Computed values

gaseous NiI2, name: nickel diiodide
functional: binary-encounter-Bethe (BEB) theory on Hartree-Fock orbitals with an ωB97M-V threshold
remark: not checked against measurements
k<sub>iz</sub> (Maxwellian, T<sub>e</sub> = 2 eV): 5.9e-16 m³/s

gaseous AlHBr2, name: dibromohydridoaluminium
functional: binary-encounter-Bethe (BEB) theory on G0W0 levels//ωB97X-D3(BJ)
remark: not checked against measurements
k<sub>iz</sub> (Maxwellian, T<sub>e</sub> = 2 eV): 3.1e-16 m³/s
k<sub>iz</sub> (Maxwellian, T<sub>e</sub> = 3 eV): 2.9e-15 m³/s
k<sub>iz</sub> (Maxwellian, T<sub>e</sub> = 5 eV): 1.9e-14 m³/s
k<sub>iz</sub> (Maxwellian, T<sub>e</sub> = 10 eV): 9.4e-14 m³/s

gaseous W(tBu)Cl5, name: (tert-butyl)pentachlorotungsten
functional: binary-encounter-Bethe (BEB) theory on G0W0 levels//ωB97X-D3(BJ)
remark: not checked against measurements
k<sub>iz</sub> (Maxwellian, T<sub>e</sub> = 2 eV): 7.6e-16 m³/s
k<sub>iz</sub> (Maxwellian, T<sub>e</sub> = 3 eV): 6.8e-15 m³/s
k<sub>iz</sub> (Maxwellian, T<sub>e</sub> = 5 eV): 4.7e-14 m³/s
k<sub>iz</sub> (Maxwellian, T<sub>e</sub> = 10 eV): 2.5e-13 m³/s

gaseous AlCl2(NiPr2), name: dichloro(diisopropylamido)aluminium
functional: binary-encounter-Bethe (BEB) theory on G0W0 levels//ωB97X-D3(BJ)
remark: not checked against measurements
k<sub>iz</sub> (Maxwellian, T<sub>e</sub> = 2 eV): 5.7e-16 m³/s
k<sub>iz</sub> (Maxwellian, T<sub>e</sub> = 3 eV): 5.1e-15 m³/s
k<sub>iz</sub> (Maxwellian, T<sub>e</sub> = 5 eV): 3.6e-14 m³/s
k<sub>iz</sub> (Maxwellian, T<sub>e</sub> = 10 eV): 2e-13 m³/s

gaseous AlF, name: aluminium monofluoride
functional: binary-encounter-Bethe (BEB) theory on G0W0 levels//ωB97X-D3(BJ)
remark: not checked against measurements
k<sub>iz</sub> (Maxwellian, T<sub>e</sub> = 2 eV): 2.1e-16 m³/s
k<sub>iz</sub> (Maxwellian, T<sub>e</sub> = 3 eV): 1.5e-15 m³/s
k<sub>iz</sub> (Maxwellian, T<sub>e</sub> = 5 eV): 8e-15 m³/s
k<sub>iz</sub> (Maxwellian, T<sub>e</sub> = 10 eV): 3.5e-14 m³/s

gaseous ZnH(SH), name: hydrido(sulfanyl)zinc
functional: binary-encounter-Bethe (BEB) theory on G0W0 levels//ωB97X-D3(BJ)
remark: not checked against measurements
k<sub>iz</sub> (Maxwellian, T<sub>e</sub> = 2 eV): 2.8e-16 m³/s
k<sub>iz</sub> (Maxwellian, T<sub>e</sub> = 3 eV): 2.2e-15 m³/s
k<sub>iz</sub> (Maxwellian, T<sub>e</sub> = 5 eV): 1.3e-14 m³/s
k<sub>iz</sub> (Maxwellian, T<sub>e</sub> = 10 eV): 6e-14 m³/s

gaseous NbCl4(SMe), name: tetrachloro(methanethiolato)niobium
functional: binary-encounter-Bethe (BEB) theory on G0W0 levels//ωB97X-D3(BJ)
remark: not checked against measurements
k<sub>iz</sub> (Maxwellian, T<sub>e</sub> = 2 eV): 5.8e-16 m³/s
k<sub>iz</sub> (Maxwellian, T<sub>e</sub> = 3 eV): 5.2e-15 m³/s
k<sub>iz</sub> (Maxwellian, T<sub>e</sub> = 5 eV): 3.6e-14 m³/s
k<sub>iz</sub> (Maxwellian, T<sub>e</sub> = 10 eV): 1.9e-13 m³/s

gaseous SeCl(NiPr2), name: chloro(diisopropylamido)selenium
functional: binary-encounter-Bethe (BEB) theory on Hartree-Fock orbitals with an ωB97M-V threshold
remark: not checked against measurements
k<sub>iz</sub> (Maxwellian, T<sub>e</sub> = 2 eV): 6.6e-16 m³/s
k<sub>iz</sub> (Maxwellian, T<sub>e</sub> = 3 eV): 4.9e-15 m³/s
k<sub>iz</sub> (Maxwellian, T<sub>e</sub> = 5 eV): 3.1e-14 m³/s
k<sub>iz</sub> (Maxwellian, T<sub>e</sub> = 10 eV): 1.7e-13 m³/s

gaseous SiH2ClBr, name: bromochlorosilane
functional: binary-encounter-Bethe (BEB) theory on G0W0 levels//ωB97X-D3(BJ)
remark: not checked against measurements
k<sub>iz</sub> (Maxwellian, T<sub>e</sub> = 2 eV): 2.3e-16 m³/s
k<sub>iz</sub> (Maxwellian, T<sub>e</sub> = 3 eV): 2.2e-15 m³/s
k<sub>iz</sub> (Maxwellian, T<sub>e</sub> = 5 eV): 1.6e-14 m³/s
k<sub>iz</sub> (Maxwellian, T<sub>e</sub> = 10 eV): 8.4e-14 m³/s

gaseous Zn(EtCp), name: (ethylcyclopentadienyl)zinc
functional: binary-encounter-Bethe (BEB) theory on G0W0 levels//ωB97X-D3(BJ)
remark: not checked against measurements
k<sub>iz</sub> (Maxwellian, T<sub>e</sub> = 2 eV): 1.1e-15 m³/s
k<sub>iz</sub> (Maxwellian, T<sub>e</sub> = 3 eV): 6.6e-15 m³/s
k<sub>iz</sub> (Maxwellian, T<sub>e</sub> = 5 eV): 3.4e-14 m³/s
k<sub>iz</sub> (Maxwellian, T<sub>e</sub> = 10 eV): 1.6e-13 m³/s

gaseous Al(OAc)2, name: bis(acetato)aluminium
functional: binary-encounter-Bethe (BEB) theory on G0W0 levels//ωB97X-D3(BJ)
remark: not checked against measurements
k<sub>iz</sub> (Maxwellian, T<sub>e</sub> = 2 eV): 6e-16 m³/s
k<sub>iz</sub> (Maxwellian, T<sub>e</sub> = 3 eV): 3.7e-15 m³/s
k<sub>iz</sub> (Maxwellian, T<sub>e</sub> = 5 eV): 2.2e-14 m³/s
k<sub>iz</sub> (Maxwellian, T<sub>e</sub> = 10 eV): 1.1e-13 m³/s

gaseous H2CS, name: thioformaldehyde
functional: binary-encounter-Bethe (BEB) theory on G0W0 levels//ωB97X-D3(BJ)
remark: not checked against measurements
k<sub>iz</sub> (Maxwellian, T<sub>e</sub> = 2 eV): 2.7e-16 m³/s
k<sub>iz</sub> (Maxwellian, T<sub>e</sub> = 3 eV): 1.9e-15 m³/s
k<sub>iz</sub> (Maxwellian, T<sub>e</sub> = 5 eV): 1.1e-14 m³/s
k<sub>iz</sub> (Maxwellian, T<sub>e</sub> = 10 eV): 5.2e-14 m³/s

gaseous PFCl, name: chlorofluorophosphorus
functional: binary-encounter-Bethe (BEB) theory on G0W0 levels//ωB97X-D3(BJ)
remark: not checked against measurements
k<sub>iz</sub> (Maxwellian, T<sub>e</sub> = 2 eV): 1.9e-16 m³/s
k<sub>iz</sub> (Maxwellian, T<sub>e</sub> = 3 eV): 1.5e-15 m³/s
k<sub>iz</sub> (Maxwellian, T<sub>e</sub> = 5 eV): 9.6e-15 m³/s
k<sub>iz</sub> (Maxwellian, T<sub>e</sub> = 10 eV): 5.1e-14 m³/s

gaseous Hf(MeCp)2Me(OMe), name: methoxo(methyl)bis(methylcyclopentadienyl)hafnium
functional: binary-encounter-Bethe (BEB) theory on G0W0 levels//ωB97X-D3(BJ)
remark: not checked against measurements
k<sub>iz</sub> (Maxwellian, T<sub>e</sub> = 2 eV): 1.8e-15 m³/s
k<sub>iz</sub> (Maxwellian, T<sub>e</sub> = 3 eV): 1.2e-14 m³/s
k<sub>iz</sub> (Maxwellian, T<sub>e</sub> = 5 eV): 6.9e-14 m³/s
k<sub>iz</sub> (Maxwellian, T<sub>e</sub> = 10 eV): 3.3e-13 m³/s

gaseous TiCpBr2, name: dibromo(cyclopentadienyl)titanium
functional: binary-encounter-Bethe (BEB) theory on Hartree-Fock orbitals with an ωB97M-V threshold
remark: not checked against measurements; its ionization threshold is unsure
k<sub>iz</sub> (Maxwellian, T<sub>e</sub> = 2 eV): 7e-16 m³/s
k<sub>iz</sub> (Maxwellian, T<sub>e</sub> = 3 eV): 5.4e-15 m³/s

gaseous MoMe3, name: trimethylmolybdenum
functional: binary-encounter-Bethe (BEB) theory on G0W0 levels//ωB97X-D3(BJ)
remark: not checked against measurements
k<sub>iz</sub> (Maxwellian, T<sub>e</sub> = 2 eV): 9.5e-16 m³/s
k<sub>iz</sub> (Maxwellian, T<sub>e</sub> = 3 eV): 5.9e-15 m³/s
k<sub>iz</sub> (Maxwellian, T<sub>e</sub> = 5 eV): 3.1e-14 m³/s
k<sub>iz</sub> (Maxwellian, T<sub>e</sub> = 10 eV): 1.4e-13 m³/s

gaseous CrO2Cl(NH2), name: amidochlorodioxochromium
functional: binary-encounter-Bethe (BEB) theory on G0W0 levels//ωB97X-D3(BJ)
remark: not checked against measurements
k<sub>iz</sub> (Maxwellian, T<sub>e</sub> = 2 eV): 1.8e-16 m³/s
k<sub>iz</sub> (Maxwellian, T<sub>e</sub> = 3 eV): 1.8e-15 m³/s
k<sub>iz</sub> (Maxwellian, T<sub>e</sub> = 5 eV): 1.3e-14 m³/s
k<sub>iz</sub> (Maxwellian, T<sub>e</sub> = 10 eV): 7.6e-14 m³/s

gaseous InMe(OSiMe3), name: methyl(trimethylsiloxo)indium
functional: binary-encounter-Bethe (BEB) theory on G0W0 levels//ωB97X-D3(BJ)
remark: not checked against measurements
k<sub>iz</sub> (Maxwellian, T<sub>e</sub> = 2 eV): 7.4e-16 m³/s
k<sub>iz</sub> (Maxwellian, T<sub>e</sub> = 3 eV): 5.3e-15 m³/s
k<sub>iz</sub> (Maxwellian, T<sub>e</sub> = 5 eV): 3.3e-14 m³/s
k<sub>iz</sub> (Maxwellian, T<sub>e</sub> = 10 eV): 1.6e-13 m³/s

gaseous ScCl2(OtBu), name: (tert-butoxo)dichloroscandium
functional: binary-encounter-Bethe (BEB) theory on G0W0 levels//ωB97X-D3(BJ)
remark: not checked against measurements
k<sub>iz</sub> (Maxwellian, T<sub>e</sub> = 2 eV): 4.1e-16 m³/s
k<sub>iz</sub> (Maxwellian, T<sub>e</sub> = 3 eV): 4e-15 m³/s
k<sub>iz</sub> (Maxwellian, T<sub>e</sub> = 5 eV): 2.9e-14 m³/s
k<sub>iz</sub> (Maxwellian, T<sub>e</sub> = 10 eV): 1.6e-13 m³/s

gaseous CoCp(CO)(NMe3), name: carbonyl(cyclopentadienyl)(trimethylamine)cobalt
functional: binary-encounter-Bethe (BEB) theory on G0W0 levels//ωB97X-D3(BJ)
remark: not checked against measurements; a ground state's spin is unsure
k<sub>iz</sub> (Maxwellian, T<sub>e</sub> = 2 eV): 1.6e-15 m³/s
k<sub>iz</sub> (Maxwellian, T<sub>e</sub> = 3 eV): 8.9e-15 m³/s
k<sub>iz</sub> (Maxwellian, T<sub>e</sub> = 5 eV): 4.6e-14 m³/s
k<sub>iz</sub> (Maxwellian, T<sub>e</sub> = 10 eV): 2.2e-13 m³/s

gaseous NiOI, name: iodooxonickel
functional: binary-encounter-Bethe (BEB) theory on G0W0 levels//ωB97X-D3(BJ)
remark: not checked against measurements
k<sub>iz</sub> (Maxwellian, T<sub>e</sub> = 2 eV): 4e-16 m³/s
k<sub>iz</sub> (Maxwellian, T<sub>e</sub> = 3 eV): 3e-15 m³/s
k<sub>iz</sub> (Maxwellian, T<sub>e</sub> = 5 eV): 1.7e-14 m³/s
k<sub>iz</sub> (Maxwellian, T<sub>e</sub> = 10 eV): 7.9e-14 m³/s

gaseous FeH(CO)2, name: dicarbonylhydridoiron
functional: binary-encounter-Bethe (BEB) theory on G0W0 levels//ωB97X-D3(BJ)
remark: not checked against measurements; a ground state's spin is unsure
k<sub>iz</sub> (Maxwellian, T<sub>e</sub> = 2 eV): 4.3e-16 m³/s
k<sub>iz</sub> (Maxwellian, T<sub>e</sub> = 3 eV): 2.6e-15 m³/s
k<sub>iz</sub> (Maxwellian, T<sub>e</sub> = 5 eV): 1.4e-14 m³/s
k<sub>iz</sub> (Maxwellian, T<sub>e</sub> = 10 eV): 6.7e-14 m³/s

gaseous TiCpF2, name: (cyclopentadienyl)difluorotitanium
functional: binary-encounter-Bethe (BEB) theory on G0W0 levels//ωB97X-D3(BJ)
remark: not checked against measurements
k<sub>iz</sub> (Maxwellian, T<sub>e</sub> = 2 eV): 4.1e-16 m³/s
k<sub>iz</sub> (Maxwellian, T<sub>e</sub> = 3 eV): 3.1e-15 m³/s
k<sub>iz</sub> (Maxwellian, T<sub>e</sub> = 5 eV): 2e-14 m³/s
k<sub>iz</sub> (Maxwellian, T<sub>e</sub> = 10 eV): 1.1e-13 m³/s

gaseous GeBrI2, name: bromodiiodogermyl radical
functional: binary-encounter-Bethe (BEB) theory on G0W0 levels//ωB97X-D3(BJ)
remark: not checked against measurements
k<sub>iz</sub> (Maxwellian, T<sub>e</sub> = 2 eV): 9.8e-16 m³/s
k<sub>iz</sub> (Maxwellian, T<sub>e</sub> = 3 eV): 7.1e-15 m³/s
k<sub>iz</sub> (Maxwellian, T<sub>e</sub> = 5 eV): 4e-14 m³/s
k<sub>iz</sub> (Maxwellian, T<sub>e</sub> = 10 eV): 1.7e-13 m³/s